DFT results

compound; system; method; remark; result
(100)-oriented HfF4 surface; ligand transfer F* + SiCl4 → Cl* + SiFCl3, which hands Cl to a top Hf atom (originally bonded to 6 F), in-plane supercell area: 1.52 nm2; RPBE//r2SCAN+rVV10; r2SCAN+rVV10 missed its lab check on barriers; "activation barrier (from the adsorbed state) 0.80 eV; transition-state energy (relative to the separated reactants) 1.44 eV; reverse barrier (from the adsorbed products) 0.61 eV; overall barrier (largest rise from any state to a later one, desorption included) 1.44 eV"
amorphous HfO2 with 6.7 OH per nm²; "reaction [C2H3O2]* + Ru(tmm)(CO)3 → [C2H3O2]Ru(tmm)(CO)2* + CO (Ru(tmm)(CO)3 = tricarbonyl(trimethylenemethane)ruthenium) at a full inhibitor layer of acetic acid (bound by AcOH + OH* → C2H3O2* + H2O; 6.7 per nm²), 1.19 nm² cell, gas at 10 Pa"; transition-state theory on optB88-vdW//r2SCAN+rVV10; "not checked against measurements; an unconfirmed saddle; one patch of a glass that a learned potential made; with estimated vibrations"; "log10 of the net rate per site in s⁻¹, ignoring competing reactions (150 °C) -14.1; log10 of the net rate per site in s⁻¹, ignoring competing reactions (250 °C) -11.5; log10 of the net rate per site in s⁻¹, ignoring competing reactions (350 °C) -9.7"